Within HSE06 on r²SCAN geometries, an O atom (bonded to 2 Ga and 1 Zn; 3.44 Å from the defect) at an O vacancy (charge +2; the missing O was bonded to 2 Ga and 1 Zn; nearest metals Ga at 2.3 Å, Zn at 2.6 Å, Ga at 3.0 Å, Ga at 3.4 Å and Zn at 3.4 Å) in InGaZnO<sub>4</sub> in the amorphous phase (remark: such values missed their lab check; a learned potential made the glass) is found to have a quadrupole coupling C_Q of ¹⁷O of 6.24 MHz.